compound	symmetry	system	method	remark	result
PtNiGa	#194	-	HSE06	-	density of states within about 0.2 eV of the Fermi energy 0.225 states/eV per atom
FeAu<sub>2</sub>Cu	#123	-	HSE06	-	density of states within about 0.2 eV of the Fermi energy 0.311 states/eV per atom; spin polarization near the Fermi level -21.71 %; largest local magnetic moment (spin contribution) 3.447 μB
Ti<sub>2</sub>SnSe<sub>6</sub>	#164	-	LDA (VWN)	-	density of states within about 0.2 eV of the Fermi energy 0.255 states/eV per atom
Y<sub>2</sub>IrNi<sub>3</sub>	#166	-	PBEsol	-	density of states within about 0.2 eV of the Fermi energy 0.909 states/eV per atom; Hill shear modulus 57.98 GPa; Hill Young's modulus E<sub>H</sub> 154.6 GPa; C11 230.8 GPa; C12 121.4 GPa; C13 108.9 GPa
L12 Ni<sub>3</sub>Ge	-	(111) biaxial strain, ε<sub>∥</sub> = -4.5%, ε<sub>⊥</sub> = 0	LDA+SOC	doubtful: the average over energy may be far from the value at the Fermi level itself, and can even change the other way	density of states within about 0.2 eV of the Fermi energy 0.516 states/eV per atom
HfZr<sub>2</sub>Al	#123	-	LDA	-	density of states within about 0.2 eV of the Fermi energy 0.752 states/eV per atom
Ta<sub>2</sub>VMnCo<sub>2</sub>	#12	-	PBEsol+SOC	-	density of states within about 0.2 eV of the Fermi energy 1.276 states/eV per atom; largest local magnetic moment (spin contribution) 1.146 μB; highest atom-resolved orbital moment m<sub>L</sub> in absolute value 0.033 μB
Ti<sub>2</sub>Nb	#139	-	LAK	-	density of states within about 0.2 eV of the Fermi energy 1.867 states/eV per atom; average band velocity magnitude at E<sub>F</sub> 2.649 10⁵ m/s
TiZr	I4/mmm	-	PBEsol	-	density of states within about 0.2 eV of the Fermi energy 1.508 states/eV per atom
LaRu<sub>2</sub>RhB<sub>2</sub>	#65	at the lattice parameters of YRu<sub>2</sub>RhB<sub>2</sub>	MVS	-	density of states within about 0.2 eV of the Fermi energy 0.451 states/eV per atom
Ti3Mo	Immm	-	AM05	-	density of states within about 0.2 eV of the Fermi energy 1.367 states/eV per atom; average band velocity magnitude at E<sub>F</sub> 2.738 10⁵ m/s
Mg<sub>2</sub>AuCu<sub>3</sub>	#166	-	WC	-	density of states within about 0.2 eV of the Fermi energy 0.434 states/eV per atom
Hf<sub>3</sub>Te<sub>2</sub>	#139	-	LDA	-	density of states within about 0.2 eV of the Fermi energy 0.528 states/eV per atom
Ti<sub>3</sub>Ir<sub>2</sub>AgGaAl<sub>2</sub>	#38	-	LDA	-	density of states within about 0.2 eV of the Fermi energy 0.506 states/eV per atom
ε-dititanium nitride	#136	-	BLYP	-	density of states within about 0.2 eV of the Fermi energy 0.504 states/eV per atom
Sc<sub>3</sub>Ni<sub>2</sub>Hg	#123	-	BLYP	-	density of states within about 0.2 eV of the Fermi energy 0.745 states/eV per atom
anti-ThCr2Si2-type Gd<sub>2</sub>BiO<sub>2</sub>	-	(001)-plane biaxial strain: +2%	SCAN+rVV10	-	density of states within about 0.2 eV of the Fermi energy 0.127 states/eV per atom; spin polarization near the Fermi level -2.22 %; largest local magnetic moment (spin contribution) 6.841 μB
Ti3Sn	Cmcm	-	r2SCAN+SOC	-	density of states within about 0.2 eV of the Fermi energy 0.880 states/eV per atom
BaLaZr<sub>2</sub>O<sub>5</sub>	#123	-	PBEsol	-	density of states within about 0.2 eV of the Fermi energy 0.254 states/eV per atom; Hill shear modulus 75.01 GPa; Hill Young's modulus E<sub>H</sub> 192.1 GPa; C11 354.1 GPa; C12 115.0 GPa; C13 65.22 GPa
WPdPt	Cmcm	+1.2% biaxial strain in the (100) plane	PBEsol	-	density of states within about 0.2 eV of the Fermi energy 0.616 states/eV per atom; ΔE vs. the undeformed cell 7.789 meV/atom; average in-plane normal stress (+ tensile, − compressive) 6.827 GPa
PdAuNiSn<sub>2</sub>	#156	(10-10)-plane biaxial strain: +1%	PBEsol	-	density of states within about 0.2 eV of the Fermi energy 0.404 states/eV per atom; ΔE vs. the undeformed cell 1.282 meV/atom; average in-plane normal stress (+ tensile, − compressive) 1.269 GPa
W<sub>2</sub>TaAl	#131	-	HISS	doubtful	density of states within about 0.2 eV of the Fermi energy 0.252 states/eV per atom
RuPt<sub>3</sub>	#139	at the lattice parameters of RuIr<sub>3</sub>	r2SCAN+D3(BJ)-ATM	-	density of states within about 0.2 eV of the Fermi energy 1.135 states/eV per atom; average band velocity magnitude at E<sub>F</sub> 4.123 10⁵ m/s
LaRu<sub>2</sub>SiAs	#107	(001)-plane biaxial strain: -0.5%	MS-B86bl	-	density of states within about 0.2 eV of the Fermi energy 0.436 states/eV per atom; ΔE vs. the undeformed cell 1.093 meV/atom; average in-plane normal stress (+ tensile, − compressive) -1.446 GPa
Sc<sub>2</sub>TiN	#71	-	HSE03	-	density of states within about 0.2 eV of the Fermi energy 0.507 states/eV per atom; average band velocity magnitude at E<sub>F</sub> 3.371 10⁵ m/s
Ge3C	R3m	-0.75% uniaxial strain along [11-20]	SCAN	-	density of states within about 0.2 eV of the Fermi energy 0.122 states/eV per atom
V<sub>2</sub>Ta	#164	-	r²SCAN	-	density of states within about 0.2 eV of the Fermi energy 1.558 states/eV per atom; average band velocity magnitude at E<sub>F</sub> 2.946 10⁵ m/s; direction-averaged Drude plasma frequency 6.216 eV; ħω_p,ab 5.951 eV; c-axis unscreened plasma energy 6.713 eV; mean ρ<sub>0</sub> × λ over crystal directions 5.021 10⁻¹⁶ Ω m²
Mg3Ca	Fm-3m	on the lattice of Mg3La	HSEsol	doubtful: the k-mesh, or the interpolation on it, may be too coarse	density of states within about 0.2 eV of the Fermi energy 0.468 states/eV per atom; average band velocity magnitude at E<sub>F</sub> 7.779 10⁵ m/s
V<sub>3</sub>Cu	#65	at p = 20 GPa	HSEsol	-	density of states within about 0.2 eV of the Fermi energy 0.569 states/eV per atom; average band velocity magnitude at E<sub>F</sub> 4.823 10⁵ m/s
InCrO<sub>2</sub>	#166	(11-20) biaxial strain, ε<sub>∥</sub> = +1.5%, ε<sub>⊥</sub> = 0	optB88-vdW	-	density of states within about 0.2 eV of the Fermi energy 0.289 states/eV per atom; average band velocity magnitude at E<sub>F</sub> 2.325 10⁵ m/s; largest local magnetic moment (spin contribution) 2.811 μB
Nb3Rh	Fm-3m	-	PBEsol+SOC	-	density of states within about 0.2 eV of the Fermi energy 0.674 states/eV per atom
TaTi<sub>3</sub>C<sub>4</sub>	#221	-	PBEsol	-	density of states within about 0.2 eV of the Fermi energy 0.225 states/eV per atom; Hill shear modulus 210.4 GPa; Hill Young's modulus E<sub>H</sub> 508.3 GPa; C11 616.8 GPa; C12 127.0 GPa; C44 190.0 GPa